Simulation summary

crystal; case; functional; remark; A_iso(¹¹⁵In) [MHz]; ¹¹⁵In A-tensor principal value (smallest by absolute value) [MHz]; intermediate-magnitude principal value of the ¹¹⁵In hyperfine tensor [MHz]; ¹¹⁵In hyperfine interaction along the principal axis of strongest coupling [MHz]
am-InGaZnO₄; "In atom (neighbours O at 2.07, 2.08, 2.08, 2.16 and 2.17 Å; nearest metal Ga at 3.05 Å; 2.6 Å from the defect) at an O vacancy holding one H (charge 0; as H on metal; the missing O was bonded to 3 In and 1 Zn; nearest metals Zn at 1.8 Å, In at 2.2 Å, In at 2.4 Å, In at 2.6 Å and Zn at 3.0 Å)"; r2SCAN meta-GGA; "not checked against measurements; a learned potential made the glass; it may ionize in a larger cell; this method's Ga and In couplings were 30 to 70% too small in two measured radicals; the isotropic part lacks core polarization; this form is never the stable one in HSE06"; 184; 180; 181; 191